Ni7GdO12 (space group Im-3) by DFT-r2SCAN (remark: the magnetic order is undecided) → magnetic moment per atom 0.00 μB per atom
ScS2 (space group C2/m) by DFT-r2SCAN → calculated energy band gap 0.90 eV
Sr3As4 (space group Fdd2) by r2SCAN+rVV10 → bulk modulus B0 43 GPa
MoO3 (space group Pbcn), (100) surface by DFT-PBEsol → γ_surf 0.50 J/m^2
Sn3InY2 (space group Amm2) by optB86b-vdW → formation energy -0.62 eV atom⁻¹
alpha-AlCuCl4, (201) surface plane by r2SCAN+rVV10 → γ_surf 0.26 J/m^2
CaNaP (space group F-43m), (110) surface plane by DFT-r2SCAN → valence band maximum below the vacuum level 3.94 eV
Be2TeS (space group I-42d) by DFT-HSE06 → magnetic moment per atom 0.00 μB per atom